A (0001)-oriented surface of quartz (SiO2) [P3_221, no. 154] (5.4 Å film) was studied in PW91, where its ionization potential equals 8.05 eV. When SiO2 (amorphous) is measured, the ionisation energy is 9.4 eV.

LiSrIn3P4 [P-43m] was studied in PET-OMat-S (machine-learned potential), where its volume equals 27.0 Å³ per atom.

Within PBE, alpha-CsCl(110) surface [Pm-3m, no. 221] (11.5 Å film) is found to have an ionization potential of 5.06 eV. As measured, CsCl (Pm-3m) has an ionisation energy of 7.71 eV (photoelectric threshold).

Within vdW-DF, B2 CoFe(110) surface (5.9 Å film) is found to have a work function of 4.47 eV.